Simulation summary

Crystal, Case, Method, Remark, Result
C2H6* dissociation to C2H5* + H* at the (211) surface of rhodium, -, RPBE//rev-vdW-DF2, "the reactant is unbound in this method, so this means little", reaction barrier measured from the adsorbed reactant 0.69 eV
non-crystalline Si3N4 with surface concentrations [NH2] = 4.3 nm⁻² and [NH] = 4.3 nm⁻², "etch step (*N)2SiF2 + HF(g) → (*N)SiF3 + *NH (HF breaking the Si-N back bond; once the site has reacted with 1 HF), central Si with r(Si–F) = 1.59, 1.61 Å and r(Si–N) = 1.73, 1.75 Å before reaction, scissile bond 1.73 Å, A_cell = 1.16 nm²", HSE06-D3(BJ)//r2SCAN+rVV10, "not checked against measurements; its edge-sharing tetrahedra may be unusually reactive; one patch of a glass that a learned potential made; one site of one small amorphous model; the surface is metastable, as it has a lower form", ΔE (separated reactants → product) -0.07 eV
amorphous Sc2O3, "one H2O molecule, at one cell's lowest site, centred 2.03 Å from the nearest atom of the undisturbed glass, closest contact H to O 1.34 Å", r2SCAN on r2SCAN+rVV10 geometries, "not checked against measurements; a learned potential made the glass; bonds of the glass change; for the intact gas, which may also react with the glass", incorporation energy relative to the isolated gas species (negative if bound) 0.18 eV
a-SiO2 (4.1 OH/nm²), "H2 adsorbed on a full inhibitor layer of HCOOH (bound by HCOOH + OH* → CHO2* + H2O; 4.1 per nm²), in-plane cell area 1.45 nm²", transition-state theory on r2SCAN+rVV10, this method missed its lab check on layers' densities and losses; one patch of a glass that a learned potential made; the slab has a lower form, log10 of the desorption prefactor of the molecularly adsorbed species in s⁻¹ at 250 °C 12.7; log10(k_des/s⁻¹) for molecular desorption at 150 °C 12.9; log10(k_des/s⁻¹) for molecular desorption at 250 °C 12.9; log10(k_des/s⁻¹) for molecular desorption at 350 °C 12.8; log10(k_des/s⁻¹) for molecular desorption at 450 °C 12.8
Co(0001) with adsorbed CCH2OH, -, rev-vdW-DF2, -, "net adsorbate charge (Bader partitioning of the electron density) -0.46 e; adsorbate-induced work function change, one adsorbate per 0.85 nm² 0.03 eV; highest harmonic wavenumber of the adsorbate 3550 1/cm"
bixbyite In2O3, "vacant oxygen site neighboring a vacant oxygen site, total spin moment of 1 μB in the +3 charge state and 0 μB in the +2 charge state, with a metastable structure in the +3 charge state", DD-r2SCAN, "one charge is never the lowest (negative U); the pair isn't bound at some charges; the host also self-traps holes; such barriers missed their lab check, and real ones can be far lower", "classical hole capture barrier at charge +2 from the configuration coordinate diagram 0.34 eV; ΔE_b for h⁺ capture (Marcus), initial charge state +2 0.41 eV"
amorphous SiO2 on amorphous InGaZnO4 (model 2), Si atom (bonded to 4 O at 1.60 to 1.65 Å; 0.5 Å into the amorphous SiO2 from the interface) in a stack, HSE06, one small model of the interface, q_IAO(Si) in the ground state 1.74 e
a-InGaZnO4 at a low density of 5.24 g/cm³, "O vacancy (charge +1; the missing O was bonded to 2 Ga and 1 Zn; nearest metals Ga at 1.8 Å, Zn at 2.1 Å, Ga at 2.7 Å, Zn at 3.1 Å and Zn at 3.6 Å)", HSE06, not checked against measurements; a learned potential made the glass, energy relative to the average of the two neighboring charge states (positive if this form is never stable) 0.66 eV
"Y,Ta co-doped antipolar orthorhombic Pbca Hf0.5Zr0.5O2 with 3.12% Y and 3.12% Ta on the cation sites", "fully relaxed Hf15Zr15YTaO64 supercell, one special quasi-random structure", r2SCAN+rVV10, not checked against measurements, calculated band gap (counting any defect levels) 4.2 eV
product-side complex on the gas-phase ligand-exchange pathway from MoI4 + Al(CH3)3 to Mo(CH3)I3 + Al(CH3)2I, triplet state, PBE0-D3(BJ)//ωB97X-D3(BJ), not checked against measurements, enthalpy relative to the separated reactants at 298 K -105.8 kJ/mol
H2O adsorbed on Al/Rh-terminated RhAl(110), -, rev-vdW-DF2, -, nearest-neighbour O_ads–Al_surf distance 2.08 Å; r(O–H) within the adsorbate 0.98 Å
gas-phase reaction AlH2(NHMe) → AlH + MeNH2, -, CCSD(T)//PBE0-D3(BJ), not checked against measurements, "H_TS − H_reactants at 298 K, single step 278.5 kJ/mol"